Relaxed structures from a DFT study of Ga on Al's site near the interface of Al2O3 on Al0.25Ga0.75N(0001)

They can include metastable forms and reference structures, such as a clean host or a free molecule. Learned potentials proposed many of the starting structures, and made any amorphous part.

A periodic cell (Al70Ga57H4N75O79), relaxed in r2SCAN:
285
Lattice="11.4785 0 0 -0.4415 11.47 0 -0.3357 -0.4538 23.5157" pbc="T T T"
N 3.48 0.875 0.019
N 5.559 3.171 0.043
N 2.514 3.995 0.12
N 10.929 4.797 0.119
N 7.823 5.492 0.076
N 0.788 10.085 0.063
N 0.342 1.681 0.192
N 8.709 2.397 0.156
N 4.694 6.288 0.203
N 6.905 8.591 0.189
N 6.522 0.163 0.315
N 1.721 7.08 0.278
N 10.021 7.843 0.337
N 3.937 9.325 0.261
N 9.097 10.918 0.334
Al 5.159 1.452 0.729
Ga 2.17 2.174 0.717
Ga 10.463 3.006 0.747
Ga 7.332 3.715 0.69
Ga 4.304 4.464 0.764
Ga 1.206 5.252 0.798
Ga 9.554 6 0.815
Ga 6.518 6.763 0.782
Al 3.473 7.572 0.845
Ga 2.552 10.618 0.761
Ga 10.943 11.338 0.799
Al 8.268 0.719 0.879
Ga 0.34 8.35 0.851
Ga 8.649 9.091 0.904
Al 5.652 9.837 0.86
N 5.159 1.397 2.672
N 2.143 2.173 2.694
N 10.504 2.974 2.7
N 7.382 3.731 2.685
N 4.303 4.495 2.723
N 6.507 6.804 2.736
N 3.386 7.565 2.731
N 5.648 9.9 2.746
N 2.541 10.674 2.722
N 10.937 11.378 2.742
N 8.225 0.688 2.756
N 1.228 5.31 2.752
N 9.598 6.019 2.766
N 0.382 8.313 2.791
N 8.711 9.098 2.819
Al 6.49 0.19 3.339
Al 3.431 0.938 3.333
Ga 0.357 1.704 3.344
Ga 8.722 2.481 3.343
Ga 5.623 3.199 3.316
Ga 2.537 3.981 3.335
Ga 4.738 6.288 3.35
Ga 3.858 9.37 3.345
Ga 10.94 4.752 3.37
Ga 7.817 5.508 3.352
Al 1.673 7.051 3.367
Ga 10.058 7.814 3.375
Ga 6.937 8.586 3.401
Ga 0.797 10.124 3.39
Ga 9.153 10.902 3.383
N 6.513 0.191 5.239
N 3.398 0.912 5.251
N 0.312 1.735 5.303
N 8.775 2.488 5.299
N 5.634 3.227 5.274
N 2.54 3.99 5.287
N 10.925 4.718 5.33
N 7.802 5.556 5.304
N 4.787 6.326 5.307
N 1.664 7.051 5.263
N 10.031 7.856 5.326
N 6.98 8.575 5.35
N 3.834 9.4 5.297
N 0.822 10.145 5.336
N 9.168 10.858 5.335
Ga 8.279 0.695 5.915
Ga 5.169 1.444 5.897
Ga 2.095 2.211 5.941
Al 10.498 2.968 5.924
Ga 7.407 3.742 5.9
Ga 4.312 4.52 5.89
Ga 1.224 5.271 5.933
Ga 9.601 6.04 5.898
Al 6.522 6.82 5.898
Ga 3.426 7.595 5.914
Ga 0.349 8.344 5.919
Al 8.727 9.106 5.91
Ga 5.626 9.881 5.912
Al 2.549 10.648 5.919
Ga 11.385 -0.065 5.95
N 5.159 1.466 7.848
N 10.493 2.916 7.827
N 4.269 4.517 7.835
N 9.62 6.035 7.84
N 6.533 6.827 7.784
N 8.748 9.131 7.802
N 2.575 10.631 7.82
N -0.056 -0.023 7.912
N 8.283 0.726 7.874
N 2.061 2.262 7.924
N 7.436 3.712 7.851
N 1.263 5.255 7.904
N 3.438 7.644 7.868
N 0.362 8.345 7.866
N 5.586 9.891 7.862
Al 8.749 2.469 8.447
Ga 5.628 3.256 8.435
Ga 10.924 4.727 8.446
Ga 7.836 5.533 8.425
Ga 4.763 6.32 8.418
Ga 10.062 7.835 8.445
Ga 6.969 8.633 8.428
Ga 6.501 0.211 8.492
Ga 3.395 0.948 8.506
Al 0.331 1.724 8.525
Al 2.571 4.008 8.49
Ga 1.685 7.078 8.501
Al 3.858 9.398 8.475
Ga 0.816 10.126 8.518
Ga 9.194 10.911 8.487
N 8.775 2.49 10.331
N 4.79 6.303 10.337
N 5.607 3.292 10.371
N 2.644 4.045 10.419
N 10.893 4.699 10.39
N 7.818 5.539 10.376
N 10.074 7.818 10.379
N 6.959 8.707 10.366
N 3.865 9.44 10.376
N 9.222 10.919 10.44
N 6.462 0.22 10.454
N 3.366 0.927 10.476
N 0.307 1.738 10.475
N 1.701 7.077 10.478
N 0.864 10.102 10.488
Ga 7.408 3.728 10.918
Ga 1.218 5.26 10.922
Ga 6.537 6.874 10.949
Ga 8.279 0.714 11.05
Ga 5.128 1.534 11.024
Al 10.449 2.967 11.045
Al 4.398 4.59 11.004
Ga 9.575 6.027 10.952
Ga 3.511 7.618 11.001
Ga 8.763 9.138 10.993
Al 5.62 9.915 10.967
Ga -0.043 -0.104 11.132
Ga 2.089 2.278 11.055
Ga 0.346 8.321 11.091
Al 2.571 10.637 11.118
H 8.277 0.74 12.583
O 0.795 5.211 12.716
O 6.809 7.248 12.727
O 5.457 9.846 12.714
O 4.76 2.025 12.836
O 7.345 3.427 12.764
O 4.761 4.755 12.756
O 9.443 6.229 12.842
O 4 7.471 12.77
O 9.118 9.051 12.832
O 10.332 2.971 12.868
O 2.668 10.806 12.922
O 1.922 2.501 12.968
O 0.121 8.056 13.003
O -0.177 10.915 12.957
Al -0.311 6.408 13.482
Al 5.692 3.388 13.633
Al 8.347 7.637 13.551
Ga 0.507 3.634 13.741
Al 5.468 8.217 13.682
Al 8.72 2.816 13.776
Al 4.017 6.031 13.83
Al 10.673 9.449 13.836
Al 4.258 10.63 13.789
Al 3.352 2.189 13.979
Al 1.639 -0.194 14.222
O 8.672 1.217 14.615
O 2.581 5.857 14.725
O 7.075 8.516 14.744
O 5.501 0.354 14.804
O 10.949 5.229 14.765
O 4.348 9.241 14.849
O 4.205 3.475 14.873
O 5.241 6.755 14.862
O 3.039 0.776 15.033
O 9.559 7.372 15.011
O 0.413 0.863 15.069
O 6.67 2.821 15.066
O 0.761 9.752 15.104
O 9.527 10.181 15.119
O 8.922 3.827 15.169
Al 9.211 5.547 15.22
Al 10.159 0.458 15.283
Al 7.017 1.017 15.413
O 0.959 3.373 15.523
O 7.471 5.727 15.737
Al 8.048 9.526 15.848
Al 6.543 7.221 16.028
Al 4.472 0.753 16.349
Al 7.361 3.976 16.294
Al 2.337 6.317 16.347
Al -0.011 4.727 16.427
O 7.267 10.972 16.401
Al 4.039 8.998 16.526
Al 0.554 1.917 16.597
Al 4.24 3.857 16.606
O 2.51 8.092 16.656
Al 1 9.111 16.736
O 10.298 1.268 16.813
O 0.727 6.193 16.925
O 6.135 1.3 17.021
O 9.736 5.651 16.978
Al 9.677 7.449 17.014
O 8.026 8.159 16.991
O 3.782 2.246 17.177
O 5.317 7.914 17.22
O 5.838 4.314 17.288
O 10.813 8.783 17.292
O 3.931 10.636 17.271
O 3.198 5.102 17.368
O -0.228 3.396 17.607
O 8.43 3.647 17.75
Al 7.143 0.255 17.923
O 1.482 1.304 18.032
Al 9.583 2.352 17.987
O 1.562 9.784 18.354
Al 9.027 5.181 18.637
O 8.461 1.064 18.66
Al 3.257 2.215 18.861
O 9.732 7.164 18.922
Al 5.054 7.554 18.942
Al 10.271 9.191 18.994
Al 1.508 -0.114 19.111
Al 5.836 4.513 19.101
O 5.879 10.672 19.075
O 3.727 8.703 19.249
O 8.666 10 19.216
Al 4.062 10.541 19.195
O -0.649 10.905 19.195
O 2.075 3.562 19.269
Al 2.882 5.213 19.251
O 4.622 5.901 19.338
Al 0.247 3.331 19.388
O 1.653 6.551 19.401
O 3.387 0.494 19.477
O 10.516 2.038 19.518
Al 1.933 8.353 19.533
Al 9.821 0.357 19.579
O 4.763 3.151 19.583
O 10.605 4.831 19.558
O 7.478 5.119 19.605
Al -0.19 6.575 19.734
Al 7.089 9.582 19.724
O 6.482 7.987 19.805
O 0.121 8.44 19.981
O 1.569 -0.364 21.025
O 6.69 1.969 21.238
O 3.009 5.029 21.189
O 3.977 10.51 21.192
O 9.264 0.508 21.303
O 0.507 3.498 21.253
O 3.37 2.175 21.441
Al 5.2 2.824 21.447
O 5.763 4.657 21.438
O 2.045 8.573 21.357
O 8.899 3.76 21.482
Al 7.554 5.035 21.545
O 10.807 6.292 21.49
O 7.207 9.662 21.495
Al 3.17 0.35 21.551
O 7.998 6.829 21.616
O 4.807 7.547 21.603
O 9.994 9.186 21.628
Al 0.462 9.5 21.631
Al 2.212 3.537 21.749
Al 10.561 4.464 21.719
Al 8.311 2.023 21.775
Al 4.439 5.802 21.847
Al 6.603 7.979 21.758
Al 3.661 8.911 21.913
Al 9.604 7.455 22.027
Al 8.718 10.378 22.034
H 0.001 1.209 22.686
H 6.213 -0.307 22.804
H 1.353 6.65 22.773

A periodic cell (Al70Ga57H4N75O79), relaxed in HSE06:
285
Lattice="11.4785 0 0 -0.4415 11.47 0 -0.3357 -0.4538 23.5157" pbc="T T T"
N 3.487 0.886 0.018
N 5.572 3.179 0.046
N 2.525 3.998 0.122
N 10.946 4.796 0.118
N 7.838 5.496 0.074
N 0.797 10.091 0.066
N 0.352 1.683 0.204
N 8.72 2.399 0.157
N 4.706 6.291 0.21
N 6.916 8.594 0.189
N 6.531 0.164 0.322
N 1.731 7.082 0.284
N 10.036 7.845 0.327
N 3.944 9.33 0.258
N 9.11 10.922 0.329
Al 5.169 1.459 0.729
Ga 2.179 2.179 0.725
Ga 7.344 3.719 0.689
Ga 10.472 3.007 0.752
Ga 4.315 4.465 0.769
Ga 1.217 5.255 0.805
Ga 9.567 6.001 0.809
Ga 6.534 6.765 0.782
Al 3.482 7.574 0.85
Ga 2.562 10.624 0.76
Ga 10.952 11.34 0.808
Al 8.279 0.719 0.882
Ga 0.35 8.353 0.853
Ga 8.662 9.094 0.899
Al 5.661 9.836 0.864
N 5.164 1.394 2.674
N 2.147 2.169 2.701
N 10.509 2.97 2.706
N 7.391 3.726 2.689
N 4.308 4.491 2.728
N 6.516 6.799 2.738
N 3.392 7.561 2.736
N 5.654 9.89 2.749
N 2.545 10.669 2.721
N 8.235 0.682 2.76
N 1.233 5.303 2.759
N 9.605 6.014 2.764
N 0.387 8.307 2.794
N 8.718 9.09 2.816
N 10.942 11.371 2.751
Al 6.496 0.183 3.336
Al 3.436 0.931 3.335
Ga 5.632 3.194 3.318
Ga 2.542 3.976 3.343
Ga 3.861 9.366 3.346
Ga 0.359 1.698 3.352
Ga 8.728 2.476 3.351
Ga 10.943 4.747 3.379
Ga 7.825 5.503 3.356
Ga 4.746 6.284 3.351
Al 1.675 7.045 3.374
Ga 10.062 7.806 3.381
Ga 6.947 8.579 3.404
Ga 0.803 10.116 3.396
Ga 9.157 10.889 3.39
N 6.517 0.178 5.237
N 3.4 0.896 5.253
N 0.308 1.721 5.311
N 8.778 2.476 5.311
N 5.64 3.214 5.276
N 2.539 3.976 5.296
N 10.922 4.706 5.339
N 7.807 5.544 5.31
N 4.79 6.314 5.309
N 1.66 7.035 5.274
N 10.031 7.838 5.333
N 3.835 9.386 5.297
N 0.821 10.127 5.341
N 9.169 10.838 5.343
N 6.985 8.562 5.355
Ga 8.282 0.679 5.918
Ga 5.172 1.429 5.894
Ga 2.092 2.192 5.94
Al 10.499 2.957 5.942
Ga 7.41 3.734 5.912
Ga 4.315 4.506 5.886
Ga 1.218 5.253 5.946
Ga 9.6 6.026 5.918
Al 6.526 6.805 5.907
Ga 3.425 7.581 5.912
Ga 0.343 8.327 5.934
Al 8.731 9.085 5.928
Ga 5.628 9.867 5.909
Al 2.547 10.63 5.92
Ga 11.385 -0.082 5.958
N 5.161 1.446 7.845
N 4.267 4.496 7.828
N 6.531 6.807 7.795
N 8.752 9.099 7.826
N 2.565 10.604 7.82
N -0.059 -0.051 7.916
N 8.283 0.703 7.876
N 2.058 2.227 7.919
N 10.495 2.905 7.854
N 7.434 3.702 7.864
N 1.248 5.226 7.924
N 9.617 6.013 7.86
N 3.431 7.621 7.866
N 0.347 8.316 7.883
N 5.583 9.874 7.856
Al 8.742 2.448 8.448
Ga 5.624 3.236 8.432
Ga 4.756 6.298 8.412
Ga 6.96 8.618 8.434
Ga 6.5 0.19 8.493
Ga 3.398 0.918 8.498
Al 0.328 1.689 8.534
Al 2.57 3.971 8.472
Ga 10.904 4.719 8.499
Ga 7.84 5.524 8.462
Ga 1.677 7.054 8.503
Ga 10.057 7.794 8.502
Al 3.856 9.377 8.464
Ga 0.808 10.095 8.533
Ga 9.193 10.887 8.496
N 8.765 2.467 10.328
N 4.768 6.277 10.334
N 5.6 3.273 10.369
N 2.649 3.98 10.384
N 7.811 5.54 10.412
N 6.939 8.699 10.369
N 3.854 9.411 10.362
N 9.215 10.887 10.444
N 6.461 0.201 10.452
N 3.377 0.885 10.465
N 0.303 1.684 10.487
N 10.87 4.697 10.473
N 1.691 7.029 10.477
N 10.062 7.761 10.451
N 0.851 10.046 10.5
Ga 7.402 3.719 10.906
Ga 1.229 5.2 10.882
Ga 5.131 1.511 11.014
Ga 2.095 2.22 11.036
Al 10.444 2.928 11.021
Al 4.379 4.561 10.985
Ga 6.504 6.868 10.955
Ga 3.494 7.596 10.967
Ga 8.748 9.11 10.995
Al 5.593 9.906 10.983
Ga 8.277 0.688 11.051
Ga 0.34 8.257 11.144
Al 2.557 10.6 11.106
Ga -0.058 -0.18 11.178
Ga 9.537 6.013 11.171
H 8.29 0.714 12.592
O 7.331 3.39 12.741
O 1.163 5.014 12.715
O 6.607 7.351 12.719
O 5.333 9.903 12.725
O 4.777 2.009 12.838
O 10.347 2.943 12.839
O 4.719 4.756 12.756
O 3.875 7.48 12.771
O 9.075 8.97 12.818
O 2.599 10.791 12.903
O 1.94 2.353 12.96
O 9.012 6.124 13.007
O 0.24 7.888 13.05
O -0.237 10.74 12.989
Al 5.7 3.388 13.622
Al 8.164 7.659 13.554
Ga 0.52 3.487 13.658
Al 5.328 8.29 13.69
Al 8.723 2.857 13.766
Al 3.986 6.045 13.799
Al 0.837 6.382 13.791
Al 4.169 10.726 13.834
Al 10.58 9.209 13.941
Al 3.376 2.121 13.974
Al 1.144 11.166 14.187
O 8.697 1.278 14.624
O -0.366 5.442 14.656
O 2.408 6.171 14.664
O 5.55 0.397 14.816
O 4.179 3.491 14.85
Al 9.332 5.725 14.799
O 6.968 8.564 14.751
O 5.112 6.776 14.905
O 4.249 9.3 14.866
O 3.114 0.667 14.998
O 9.568 7.624 14.997
O 0.447 0.833 15.054
O 6.733 2.909 15.067
O 9.048 3.969 15.053
O 0.747 9.668 15.131
O 9.487 10.206 15.112
Al 10.176 0.457 15.257
Al 7.055 1.075 15.433
O 0.861 3.38 15.453
O 7.524 5.852 15.538
Al 8.02 9.54 15.833
Al 6.511 7.241 16.004
Al 7.514 4.14 16.187
Al 4.523 0.744 16.36
Al -0.129 4.764 16.353
Al 2.35 6.34 16.437
O 7.278 11.006 16.403
Al 0.549 1.933 16.576
Al 4.356 3.845 16.592
Al 4.026 9.021 16.555
O 2.507 8.098 16.729
O 10.316 1.282 16.785
O 9.736 5.705 16.845
Al 0.986 9.116 16.777
O 0.752 6.127 16.945
Al 9.632 7.482 16.922
O 6.161 1.332 17.03
O 7.977 8.182 16.987
O 3.82 2.252 17.144
O 5.936 4.4 17.23
O 5.304 7.936 17.22
O 3.279 5.105 17.29
O 10.804 8.779 17.306
O 3.958 10.652 17.3
O -0.218 3.414 17.566
O 8.494 3.703 17.672
Al 7.17 0.28 17.926
O 1.506 1.326 18.01
Al 9.613 2.384 17.959
O 1.566 9.805 18.366
O 8.489 1.101 18.648
Al 9.076 5.246 18.57
Al 3.264 2.232 18.822
O 9.724 7.131 18.881
Al 5.063 7.581 18.945
Al 10.276 9.203 18.987
Al 1.518 -0.088 19.109
Al 5.887 4.543 19.05
O 5.902 10.705 19.087
O 2.102 3.59 19.221
O 8.681 10.019 19.224
Al 4.083 10.567 19.215
O -0.636 10.919 19.193
Al 0.271 3.365 19.345
Al 2.927 5.217 19.25
O 4.649 5.917 19.304
O 3.74 8.73 19.265
O 1.694 6.564 19.383
O 3.396 0.521 19.474
O 10.551 2.061 19.49
O 4.783 3.195 19.535
O 10.636 4.846 19.509
Al 1.945 8.367 19.533
Al 9.842 0.389 19.57
O 7.522 5.118 19.579
Al -0.18 6.575 19.695
Al 7.104 9.603 19.728
O 6.485 8.014 19.812
O 0.122 8.43 19.962
O 1.581 -0.347 21.023
O 6.706 2.005 21.228
O 0.54 3.529 21.223
O 3.045 5.031 21.179
O 3.981 10.528 21.192
O 9.279 0.526 21.294
O 3.399 2.199 21.429
Al 5.217 2.857 21.423
O 5.785 4.678 21.43
O 2.046 8.592 21.352
O 8.926 3.767 21.482
Al 7.58 5.042 21.521
O 10.811 6.289 21.462
O 7.226 9.671 21.499
Al 3.18 0.371 21.55
O 8.008 6.84 21.61
O 4.815 7.555 21.603
O 10.015 9.194 21.623
Al 0.471 9.517 21.631
Al 10.584 4.468 21.714
Al 8.322 2.038 21.777
Al 2.234 3.552 21.753
Al 6.616 7.989 21.758
Al 4.462 5.81 21.858
Al 3.666 8.922 21.907
Al 9.62 7.457 22.015
Al 8.738 10.392 22.025
H 0.011 1.208 22.701
H 6.223 -0.311 22.814
H 1.365 6.652 22.781

A periodic cell (Al70Ga57H4N75O79, charge -1, net moment 1 μB), relaxed in HSE06:
285
Lattice="11.4785 0 0 -0.4415 11.47 0 -0.3357 -0.4538 23.5157" pbc="T T T"
N 3.49 0.887 0.016
N 5.575 3.18 0.045
N 8.722 2.4 0.149
N 2.527 3.998 0.117
N 10.948 4.799 0.102
N 7.843 5.497 0.07
N 0.8 10.093 0.06
N 0.355 1.685 0.196
N 4.711 6.292 0.206
N 6.921 8.594 0.184
N 6.534 0.164 0.315
N 1.734 7.084 0.275
N 10.042 7.847 0.313
N 3.948 9.33 0.252
N 9.114 10.922 0.319
Al 5.172 1.46 0.725
Ga 2.18 2.18 0.721
Ga 10.475 3.012 0.742
Ga 7.347 3.721 0.684
Ga 4.317 4.466 0.762
Ga 1.218 5.256 0.795
Ga 9.572 6.003 0.799
Ga 6.538 6.765 0.779
Al 3.485 7.575 0.842
Ga 0.353 8.354 0.845
Ga 2.565 10.624 0.753
Ga 10.954 11.342 0.801
Al 8.282 0.719 0.874
Ga 8.668 9.093 0.889
Al 5.665 9.836 0.858
N 5.164 1.394 2.667
N 2.146 2.17 2.695
N 10.509 2.973 2.696
N 7.392 3.728 2.682
N 4.308 4.492 2.72
N 1.232 5.304 2.748
N 6.517 6.8 2.732
N 3.391 7.561 2.728
N 5.655 9.891 2.742
N 2.545 10.669 2.713
N 10.942 11.373 2.742
N 8.236 0.683 2.751
N 9.607 6.016 2.754
N 0.386 8.309 2.786
N 8.72 9.09 2.806
Al 6.496 0.184 3.33
Al 3.435 0.932 3.33
Ga 0.357 1.7 3.349
Ga 8.729 2.477 3.346
Ga 5.631 3.196 3.312
Ga 2.541 3.978 3.338
Ga 4.746 6.284 3.346
Ga 3.861 9.367 3.34
Ga 10.943 4.749 3.373
Ga 7.827 5.505 3.352
Al 1.674 7.045 3.369
Ga 10.062 7.807 3.378
Ga 6.949 8.579 3.4
Ga 0.802 10.118 3.39
Ga 9.158 10.889 3.385
N 6.513 0.178 5.227
N 3.397 0.897 5.244
N 0.303 1.724 5.303
N 8.776 2.478 5.302
N 5.636 3.216 5.265
N 2.535 3.977 5.286
N 10.919 4.708 5.329
N 7.806 5.547 5.303
N 4.788 6.315 5.3
N 1.656 7.036 5.265
N 10.027 7.838 5.327
N 6.983 8.562 5.348
N 3.831 9.387 5.287
N 0.817 10.129 5.332
N 9.166 10.837 5.333
Ga 8.279 0.679 5.913
Ga 5.169 1.431 5.89
Ga 2.088 2.193 5.939
Al 10.497 2.962 5.943
Ga 7.405 3.736 5.907
Ga 4.311 4.507 5.884
Ga 1.213 5.253 5.946
Ga 9.6 6.025 5.923
Al 6.523 6.806 5.906
Ga 3.422 7.582 5.909
Ga 0.34 8.33 5.931
Al 8.728 9.086 5.929
Ga 5.624 9.868 5.905
Al 2.544 10.632 5.917
Ga 11.381 -0.08 5.957
N 5.155 1.449 7.833
N 10.49 2.912 7.849
N 4.259 4.498 7.819
N 6.525 6.807 7.791
N 8.746 9.102 7.823
N 5.576 9.873 7.846
N 2.56 10.605 7.812
N -0.067 -0.05 7.909
N 8.275 0.702 7.861
N 2.051 2.226 7.908
N 7.425 3.706 7.851
N 1.241 5.227 7.912
N 9.617 6.012 7.863
N 3.427 7.622 7.855
N 0.338 8.322 7.873
Al 8.733 2.449 8.441
Ga 5.616 3.239 8.435
Ga 4.748 6.296 8.415
Ga 6.953 8.62 8.434
Ga 6.492 0.19 8.488
Ga 3.394 0.921 8.498
Al 0.32 1.692 8.539
Al 2.56 3.971 8.476
Ga 10.907 4.718 8.529
Ga 7.837 5.524 8.464
Ga 1.668 7.055 8.496
Ga 10.052 7.796 8.507
Al 3.849 9.377 8.463
Ga 0.802 10.1 8.535
Ga 9.185 10.894 8.502
N 8.743 2.462 10.302
N 4.758 6.276 10.334
N 6.445 0.194 10.433
N 5.589 3.278 10.365
N 2.64 3.973 10.372
N 7.809 5.541 10.407
N 1.678 7.044 10.444
N 6.93 8.699 10.364
N 3.847 9.408 10.357
N 9.203 10.895 10.448
N 3.378 0.884 10.454
N 0.296 1.678 10.473
N 10.878 4.701 10.508
N 10.053 7.768 10.451
N 0.843 10.056 10.498
Ga 7.399 3.716 10.908
Ga 1.242 5.208 10.935
Ga 5.131 1.511 11.012
Ga 2.084 2.215 11.048
Al 4.356 4.559 10.995
Ga 6.497 6.864 10.951
Ga 3.473 7.592 10.966
Ga 8.738 9.117 10.996
Al 5.583 9.905 10.985
Ga 8.259 0.7 11.06
Al 10.426 2.913 11.072
Ga 0.337 8.264 11.141
Al 2.554 10.605 11.103
Ga -0.066 -0.163 11.181
Ga 9.536 6.011 11.177
H 8.152 0.661 12.595
O 7.288 3.447 12.739
O 1.515 5.219 12.738
O 6.606 7.353 12.711
O 5.323 9.888 12.728
O 4.846 1.984 12.846
O 10.104 2.765 12.79
O 4.684 4.753 12.765
O 3.85 7.486 12.77
O 9.06 8.983 12.819
O 2.604 10.776 12.902
O 2.052 2.213 12.952
O 9.017 6.143 13.007
O 0.238 7.932 13.05
O -0.243 10.756 12.993
Al 5.697 3.412 13.62
Ga 0.594 3.454 13.593
Al 8.156 7.665 13.555
Al 5.311 8.264 13.684
Al 8.644 2.846 13.788
Al 3.908 6.041 13.794
Al 0.9 6.45 13.812
Al 4.164 10.705 13.846
Al 10.572 9.226 13.931
Al 3.451 2.061 13.98
Al 1.154 11.183 14.175
O 8.673 1.257 14.656
O -0.322 5.539 14.675
O 5.556 0.372 14.83
Al 9.362 5.734 14.781
O 2.417 6.26 14.784
O 6.957 8.559 14.752
O 4.209 3.455 14.861
O 5.107 6.754 14.874
O 4.234 9.277 14.876
O 3.147 0.624 15.02
O 9.069 3.982 15.049
O 9.548 7.647 14.998
O 0.469 0.837 15.065
O 6.77 2.905 15.052
O 0.765 9.686 15.139
O 9.489 10.22 15.114
Al 10.188 0.476 15.235
Al 7.055 1.056 15.441
O 0.905 3.402 15.467
O 7.528 5.855 15.533
Al 8.022 9.532 15.827
Al 6.494 7.227 15.983
Al 7.539 4.148 16.174
Al -0.106 4.758 16.33
Al 4.529 0.727 16.369
O 7.258 10.977 16.421
Al 2.327 6.341 16.532
Al 0.561 1.954 16.563
Al 4.36 3.837 16.596
Al 4.015 9.008 16.564
O 10.33 1.278 16.781
O 9.738 5.712 16.842
O 2.487 8.106 16.807
Al 0.985 9.153 16.788
Al 9.623 7.487 16.913
O 6.162 1.331 17.035
O 7.971 8.184 16.996
O 0.747 6.071 17.074
O 3.824 2.242 17.15
O 5.944 4.394 17.223
O 5.29 7.912 17.217
O 3.298 5.096 17.33
O 10.808 8.778 17.306
O 3.968 10.639 17.315
O -0.232 3.413 17.564
O 8.497 3.702 17.673
Al 7.171 0.275 17.927
Al 9.622 2.383 17.944
O 1.506 1.349 18.032
O 1.572 9.833 18.381
O 8.492 1.1 18.641
Al 9.088 5.246 18.559
Al 3.253 2.229 18.817
O 9.731 7.131 18.886
Al 5.07 7.577 18.945
Al 5.898 4.539 19.036
Al 10.279 9.195 18.987
Al 1.514 -0.073 19.121
O 5.907 10.711 19.101
O 2.105 3.589 19.24
O 8.686 10.018 19.228
Al 4.088 10.569 19.219
O -0.634 10.917 19.199
Al 0.274 3.356 19.333
Al 2.947 5.207 19.266
O 4.669 5.916 19.326
O 3.755 8.734 19.282
O 1.732 6.568 19.415
O 3.403 0.526 19.484
O 10.549 2.058 19.489
O 4.784 3.202 19.536
O 10.639 4.838 19.522
Al 1.958 8.374 19.526
Al 9.843 0.389 19.561
O 7.529 5.117 19.577
Al -0.155 6.568 19.665
Al 7.109 9.601 19.723
O 6.492 8.013 19.81
O 0.136 8.427 19.949
O 1.581 -0.333 21.031
O 6.707 2.002 21.225
O 0.542 3.516 21.223
O 3.057 5.023 21.189
O 3.99 10.534 21.2
O 9.279 0.526 21.289
O 2.051 8.607 21.349
O 3.407 2.199 21.434
Al 5.22 2.86 21.415
O 5.796 4.675 21.44
O 10.83 6.294 21.45
Al 3.186 0.375 21.549
O 8.927 3.766 21.477
Al 7.587 5.042 21.512
O 7.233 9.669 21.496
O 8.018 6.839 21.605
O 4.823 7.557 21.606
O 10.025 9.195 21.613
Al 0.476 9.521 21.623
Al 2.235 3.547 21.746
Al 10.589 4.471 21.687
Al 8.325 2.038 21.768
Al 6.624 7.988 21.754
Al 4.474 5.81 21.853
Al 3.674 8.924 21.901
Al 9.634 7.454 21.998
Al 8.745 10.391 22.015
H 0.016 1.21 22.692
H 6.222 -0.31 22.806
H 1.364 6.654 22.772
